First-principles data

Si0.5Ge0.5(100)-(2×1) with one F per dimer atom, etch step (*Si)2(*SiF)GeF + F2(g) → (*Si)(*SiF)GeF2 + *SiF (F2 breaking the Ge-Si back bond), Ge site with initial d(Ge–F) = 1.74 Å and d(Ge–Si) = 2.40, 2.41, 2.46 Å, 1.22 nm² supercell by r2SCAN+rVV10 (remark: one random arrangement of the alloy) → d_Ge-F (new bond, product) 1.72 Å, d_Si-F (new bond, product) 1.63 Å
Ge(110):H (1 H per top Ge), etch step (*Ge)(*GeH)2GeH + HF(g) + HF(g) → (*Ge)(*GeH)2GeF + HF(g) + H2(g) (HF replacing H, with a second HF as the proton's relay), cell area 1.36 nm² by r2SCAN+rVV10 → equilibrium length of the product's new Ge-F bond 1.78 Å